Computed values

| formula | symmetry | system | method | remark | result |
|---|---|---|---|---|---|
| BaF<sub>2</sub>Sr | R-3m, rhombohedral | +1.5% biaxial strain in the (0001) plane | BLYP | - | density of states within about 0.2 eV of the Fermi level 0.237 states/eV per atom; energy relative to the unstrained cell 2.539 meV/atom; mean in-plane stress, positive in tension 0.936 GPa |
| La2NCl | R-3m | - | HSE06 | - | density of states within about 0.2 eV of the Fermi level 0.244 states/eV per atom; mean Fermi velocity 4.573 10⁵ m/s; shear modulus (Hill average) 38.53 GPa; Young's modulus (Hill average) 98.19 GPa; elastic constant C11 125.0 GPa; elastic constant C12 47.01 GPa |
| ordered Nb2CSe0.5S0.5Te | No. 8 | +1% (100) biaxial strain | rVV10 | doubtful | density of states within about 0.2 eV of the Fermi level 0.205 states/eV per atom |
| As<sub>4</sub>CuZr<sub>2</sub> | P-4m2, tetragonal | - | HSE06 | - | density of states within about 0.2 eV of the Fermi level 0.163 states/eV per atom; shear modulus (Hill average) 64.09 GPa; Young's modulus (Hill average) 161.7 GPa; elastic constant C11 214.5 GPa; elastic constant C12 90.43 GPa; elastic constant C13 75.42 GPa |
| Ge<sub>3</sub>MoNbTi<sub>3</sub> | P4mm, tetragonal | - | r2SCAN | - | density of states within about 0.2 eV of the Fermi level 0.456 states/eV per atom; spin polarisation near the Fermi level 2.84 %; largest spin moment on one atom 0.764 μB |
| AuCu<sub>4</sub>Zr | F-43m, cubic | - | AM05 | - | density of states within about 0.2 eV of the Fermi level 0.554 states/eV per atom |
| BaPdSiZn<sub>2</sub> | I4mm, tetragonal | +3% shear strain between [110] and [001] | r2SCAN | - | density of states within about 0.2 eV of the Fermi level 0.430 states/eV per atom; energy relative to the unstrained cell 2.076 meV/atom; shear stress 1.098 GPa |
| PtAg3 | Pm-3m | +2% uniaxial strain along [111] | HSE06 | - | density of states within about 0.2 eV of the Fermi level 0.248 states/eV per atom; mean Fermi velocity 11.03 10⁵ m/s; energy relative to the unstrained cell 2.678 meV/atom; uniaxial stress, positive in tension 2.791 GPa |
| Ag<sub>2</sub>RuSc<sub>2</sub> | I4/mmm, tetragonal | - | PBEsol | - | density of states within about 0.2 eV of the Fermi level 0.449 states/eV per atom; shear modulus (Hill average) 51.51 GPa; Young's modulus (Hill average) 135.5 GPa; elastic constant C11 194.9 GPa; elastic constant C12 88.94 GPa; elastic constant C13 95.67 GPa |
| LaMgSn<sub>2</sub> | P4/mmm, tetragonal | - | HSE06 | - | density of states within about 0.2 eV of the Fermi level 0.551 states/eV per atom; shear modulus (Hill average) 29.40 GPa; Young's modulus (Hill average) 74.98 GPa; elastic constant C11 78.14 GPa; elastic constant C12 40.97 GPa; elastic constant C13 39.65 GPa |
| Mg7Zn | P-6m2 | - | SCAN | doubtful: the k-mesh, or the interpolation on it, may be too coarse | density of states within about 0.2 eV of the Fermi level 0.282 states/eV per atom |
| B11 TiAu | P4/nmm | - | HSE06 | - | density of states within about 0.2 eV of the Fermi level 0.414 states/eV per atom; mean Fermi velocity 5.425 10⁵ m/s |